{"formula": "wurtzite GaN", "sg": "P63mc", "case": "Re on Ga's site, charge +2, spin 1, about C3v symmetry, nucleus: Ga with 4 N at 1.92 to 2.02 Å, 3.25 Å from the atom with the most spin, mean of 6 alike", "xc": "PBEsol on HSE06 geometries", "remark": "the isotropic part lacks core polarization", "⁶⁹Ga isotropic hyperfine coupling [MHz]": 47.1, "axial hyperfine coupling constant b of ⁶⁹Ga (with A∥ = a + 2b) [MHz]": 3.64}
{"formula": "hydroxylated monoclinic ZrO2(-111) surface (4.5 bridging OH/nm²)", "case": "C atom (bonded to 2 O and C) of intact adsorbed EtCOOH, θ = 0.75 nm⁻²", "xc": "PBEsol ΔSCF on r2SCAN+rVV10 geometries", "remark": "its lab check passed, but had no case like this; at best metastable, as a reacted form is lower; a bond of the surface opens; less sure, as electrons probably drifted into a level that the hole pulls down", "C 1s BE (vs. E_vac of the adsorbate-free surface, one-point calibration to experiment) [eV]": 293.42}
{"formula": "luzonite-type Ga0.75Al0.25As", "case": "Ni substituting for Al (Ni_Al), chemically ordered alloy", "xc": "r2SCAN with HSE06 band edges", "remark": "a charge may not be stable; this method missed its lab check", "lowest stable defect charge state [e]": -2}
{"formula": "Co(PF3)(ads) → Co(ads) + PF3(ads) on CoSi2(110) with mixed Co/Si termination", "xc": "r2SCAN+rVV10//rev-vdW-DF2", "remark": "this method puts whole depositions too far uphill", "energy change of the surface reaction, each species adsorbed on its own [eV]": -0.12}
{"formula": "aqueous oxidation of the Si-H bond of SiH(NH2)2-H (a cluster model of hydrogen-rich nitride or polysilazane) by peracetic acid", "case": "with 3 extra water molecules treated explicitly, 1 mol L⁻¹ etchant, oxidation via a multistep mechanism", "xc": "B3LYP-D4/C-PCM", "remark": "this method missed its lab check; probably overstates the barrier, as another protonated group would leave first", "ΔG at 25 °C from the lower to the upper of the two points defining the ωB97M-V barrier [kJ mol⁻¹]": 36.3}
{"formula": "alpha-aluminium oxide", "case": "complex of Mg substituting for Al and Zr substituting for Al (Mg_Al–Zr_Al), charge +1, spin 1/2, about C1 symmetry, nucleus: Al with 6 O at 1.85 to 1.95 Å, 3.28 Å from the atom with the most spin", "xc": "PBEsol on HSE06 geometries", "remark": "the isotropic part lacks core polarization", "²⁷Al isotropic hyperfine coupling constant [MHz]": -7.60, "²⁷Al anisotropic hyperfine constant b (A∥ = a + 2b) [MHz]": 0.66}
{"formula": "outward B diffusion at Nb(110)", "case": "1.6 × 10¹⁴ B atoms/cm², migration from the most favorable site 2.15–4.3 Å deep to the most favorable one no deeper than 2.15 Å", "xc": "rev-vdW-DF2 + harmonic transition-state theory", "remark": "not checked against measurements", "log10 k (k in s⁻¹) at 200 °C": 0.8, "log10 k (k in s⁻¹) at 300 °C": 3.0, "log10 k (k in s⁻¹) at 400 °C": 4.5}
{"formula": "the aqueous cleavage of the Ge-Si bond of Ge(SiH3)2(OH)-SiH3 (a cluster model of SiGe) by water (helped by NH3)", "case": "3 further explicit waters, etchant at 1 mol/L, an alternative to the lowest path found, direct path with no adduct", "xc": "LC-ωPBE-D3(BJ)/SMD//B3LYP-D4", "remark": "this method missed its lab check; rough, as a constrained structure stands in for a saddle; ωB97M-V's barriers for Ge and SiGe are far above those from measured etch rates", "free energy of activation ΔG_act (25 °C, max. rise from reactants or any prior minimum) [kJ mol⁻¹]": 132.0}
{"formula": "Si_2O≡Si• dangling bond with added SH, near the Al2O3/Si(001) interface", "case": "depth 0.6 Å in the Si, lower (001) face against Al2O3, interface 2", "xc": "HSE", "remark": "one site in one model; the site was built around H, so may be tight; a lower structure may be missing; the passivant also bonds to other atoms; not checked against measurements", "passivation reaction energy (negative if exothermic) exchanging atoms with orthorhombic S8 and H2 molecules (Fermi level at mid-gap of Si) [eV]": -2.04, "reaction energy ΔE of defect + H2S → passivated defect + 1/2 H2 (Fermi level at Si midgap, negative when exothermic) [eV]": -1.61}
{"formula": "the reaction Ti(NH2)Cp2* → TiCp2* + NH2* on N/Ti-terminated TiN(100)", "xc": "r2SCAN+rVV10//rev-vdW-DF2", "remark": "this method puts whole depositions too far uphill", "energy change of the surface reaction, each species adsorbed on its own [eV]": 1.39}
{"formula": "BN (boron nitride)", "sg": "F-43m", "case": "B-on-N antisite (B_N), N↑ − N↓ equivalent to 1 μB at q = -1 and 0 μB at q = -2", "xc": "HSE", "remark": "such values missed their lab check", "emission bandwidth at 0 K for electron capture by a center of charge -1 [eV]": 0.74}
{"formula": "Cl + Ti(CH3)Cl3 → HCl + Ti(CH2)Cl3 (abstraction, gas phase)", "xc": "r2SCAN-D4//ωB97X-D3(BJ)", "remark": "the same calculation in ωB97M-V missed its lab check on transition metals' reaction enthalpies", "reaction enthalpy ΔHr (298 K) [kJ mol⁻¹]": -30.1}
{"formula": "amorphous InGaO_x (In/Ga = 1/2)", "case": "In atom (neighbours O at 2.02, 2.06, 2.10, 2.16 and 2.28 Å; nearest metal Ga at 3.11 Å; 2.38 Å from the defect) at an O vacancy (charge +2; the missing O was bonded to 1 In and 2 Ga; nearest metals In at 2.4 Å, Ga at 2.5 Å, Ga at 2.6 Å, Ga at 2.8 Å and Ga at 3.2 Å)", "xc": "LAK ΔSCF on r2SCAN geometries", "remark": "not checked against measurements; a learned potential made the glass; includes a lasting rearrangement of the glass; without the cell's charged background, about 0.2 eV higher per unit of positive charge", "In 3d chemical shift in binding energy, referenced to the average of all In sites in the defect-free film [eV]": -0.20}
{"formula": "am-HfO2 with a surface F concentration of 6.7 at./nm²", "case": "O atom (bonded to H and C; donating an H bond to F) of intact adsorbed HCOOH, θ = 0.84 nm⁻²", "xc": "r2SCAN on r2SCAN+rVV10 geometries", "remark": "one small patch, and a learned potential made the glass; the surface is metastable, as it has a lower form; at best metastable, as a reacted form is lower; a bond of the surface opens", "atoms-in-molecules (AIM) charge on O in the ground state [e]": -1.21}
{"formula": "amorphous In-Ga oxide (In:Ga = 3:1)", "case": "Ga atom (bonded to 4 O; 2.58 Å from the defect) at interstitial H (charge -1; as a hydroxyl; nearest metals Ga at 2.3 Å, In at 2.4 Å, Ga at 2.6 Å, In at 2.6 Å and In at 3.4 Å)", "xc": "r²SCAN", "remark": "such values missed their lab check; a learned potential made the glass; it may ionize in a larger cell; metals trap two of the electrons, and in HSE06 such forms are almost never as stable as charge +1", "⁷¹Ga quadrupole coupling constant (C_Q) [MHz]": -15.6, "asymmetry parameter of the nuclear quadrupole interaction": 0.36}
{"formula": "cubic yttrium(III) oxide", "sg": "Ia-3", "case": "Bi substituting for Y (Bi_Y), charge -3, spin 1/2, on the Y site with 6 O at a mean 2.28 Å, about C1 symmetry, nucleus: O with 3 Y at 2.13 to 2.25 Å, 2.85 Å from the atom with the most spin", "xc": "DD-PBE0 on HSE06 geometries", "remark": "this charge is never the stable one", "¹⁷O isotropic hyperfine coupling constant [MHz]": -49.1, "axial component of the ¹⁷O hyperfine tensor, (A∥ − A_iso)/2 [MHz]": -10.3, "nuclear quadrupole coupling constant of ¹⁷O [MHz]": -1.31, "site spin magnetisation (Voronoi-cell integration) [electrons]": 0.083}